| Formula | Symmetry | Case | Theory | Remark | Result |
|---|---|---|---|---|---|
| Zr3Se2Te4 | P-3m1 | Cl substituting for Se, 1 in 8 | r²SCAN | - | density of states within about 0.4 eV of the Fermi energy 0.342 states/eV per atom |
| Fr₂Li₂ZnHgSe₄ | C222 | - | PET-MAD-S 1.6 (machine-learned potential) | - | v_t (polycrystal) 1.723 km s⁻¹; elastic Debye temperature θ_D 185.1 K |
| SrAgCu | - | (11-20) film, about 11 Å thick, with Au for the outermost Ag | v2-sregTM | doubtful | density of states within about 0.2 eV of the Fermi energy 0.422 states/eV per atom |
| Hf₄C₃Sb | P6₃/mmc | - | SG4 | doubtful | density of states within about 0.4 eV of the Fermi energy 0.325 states/eV per atom |